{"formula": "Sr2NaO2I", "sg": "R-3m", "case": "on the lattice of Sr2AgO2I", "xc": "SevenNet-l3i5 (machine-learned potential)", "shear modulus (Hill average) [GPa]": 7.81, "Young's modulus (Hill average) [GPa]": 22.21, "elastic constant C11 [GPa]": 76.49, "elastic constant C12 [GPa]": 32.42, "elastic constant C13 [GPa]": 30.40, "elastic constant C33 [GPa]": 89.28}
{"formula": "tetragonal Pb₂CdSnS₄ (lead cadmium tin sulfide)", "sg": "#123", "xc": "PET-MAD-S 1.6 (machine-learned potential)", "energy relative to the P4mm order [meV/atom]": 11.99}
{"formula": "Al2SnGeO7", "sg": "Cm", "xc": "mBJ", "remark": "doubtful", "hole mass (harmonic mean over directions) [m_e]": 3.024}
{"formula": "rhombohedral NaLaZr₂O₆ (sodium lanthanum zirconium oxide)", "sg": "#146", "xc": "DFT-HSE06", "volume [Å³/atom]": 13.5}
{"formula": "NbO2", "sg": "Fm-3m", "xc": "DFT-PBEsol", "density of states within about 0.2 eV of the Fermi level [states/eV per atom]": 1.163, "mean Fermi velocity [10⁵ m/s]": 1.896, "shear modulus (Hill average) [GPa]": 65.62, "Young's modulus (Hill average) [GPa]": 182.9, "energy relative to the I41/a structure [meV/atom]": 203.3, "Poisson's ratio (Hill average)": 0.393, "experiment": "NbO2 (tetragonal, I41/a): shear modulus 97.19 GPa (296 K, Hill average from single-crystal constants, ultrasonic pulse), Poisson's ratio 0.319 (296 K, Hill average from single-crystal constants, ultrasonic pulse)"}
{"formula": "orthorhombic Cs₂Rh₂NiS₄ (cesium rhodium nickel sulfide)", "sg": "#63", "xc": "SCAN+rVV10", "largest spin moment on one atom [μB]": 0.755}
{"formula": "trigonal CoNiV₂Sb₄ (cobalt nickel vanadium antimonide)", "sg": "#164", "case": "(0001) in-plane biaxial strain of -1.5%", "xc": "DFT-PBEsol", "density of states within about 0.2 eV of the Fermi level [states/eV per atom]": 0.725, "energy relative to the unstrained cell [meV/atom]": 3.577, "mean in-plane stress, positive in tension [GPa]": -2.207}
{"formula": "MnAu6Ag2", "sg": "C2/m", "xc": "r2SCAN+rVV10", "calculated band gap [eV]": 0.00}
{"formula": "PbSnSe2", "sg": "Amm2", "case": "-1% uniaxial strain along [010]", "xc": "r2SCAN+rVV10", "longest distance from Pb to its first shell of neighbours [Å]": 3.048, "mean transverse strain [%]": 0.296}
{"formula": "hexagonal Hf₄SiC₃", "sg": "#194", "xc": "PET-OMAD-S (machine-learned potential)", "shear modulus (Hill average) [GPa]": 126.2, "Young's modulus (Hill average) [GPa]": 309.2, "elastic constant C11 [GPa]": 335.2, "elastic constant C12 [GPa]": 103.6, "elastic constant C13 [GPa]": 121.5, "elastic constant C33 [GPa]": 322.1}
{"formula": "orthorhombic Mg₂AsN₃", "sg": "#36", "case": "[100]–[001] shear strain: +1.12%", "xc": "DD-r2SCANH", "onset of strong absorption (10 per μm) [eV]": 6.005, "reflectance at 589 nm [%]": 11.34, "refractive index at 589 nm": 2.015, "extinction coefficient at 589 nm": 0.000, "refractive index at 193 nm": 2.702, "extinction coefficient at 193 nm": 0.297}
{"formula": "rhombohedral Sn₃Ge₂SiN₈", "sg": "#160", "xc": "PET-OMat-S (machine-learned potential)", "formation energy [eV/atom]": 0.06}
{"formula": "hexagonal La₂AuHgSi₂ (lanthanum gold mercury silicide)", "sg": "#187", "xc": "SevenNet-0 (machine-learned potential)", "volume [Å³/atom]": 24.5}
{"formula": "Hg₆TeS₃Se₂", "case": "freestanding sheet, biaxially strained in plane by +1.6%", "xc": "DFT-r2SCAN", "hole mass (harmonic mean over directions) [m_e]": 0.276, "energy relative to the unstrained cell [meV/atom]": 1.799, "mean in-plane stress, positive in tension [N/m]": 0.644}
{"formula": "BaVAsO6", "sg": "P312", "xc": "DFT-PBEsol", "volume [Å³/atom]": 13.8}
{"formula": "rhombohedral Rh-Tl compound Rh₃Tl₄", "sg": "#166", "xc": "PET-OMat-S (machine-learned potential)", "bulk modulus [GPa]": 87}